- clean W(110) single-crystal surface, ordered monolayer of the carboxylic acid C19H38O2 (R-COOH → RCOO* + ½ H2, R = octadecyl): BEEF-vdW on rev-vdW-DF2 geometries (remark: this kind of calculation missed its lab check; at one density or more, a carboxylate has bent over, and binds through its carbon too) coverage Γ of lowest E per molecule (tested at 3.54, 4.04 and 4.72) 4.72 molecules/nm²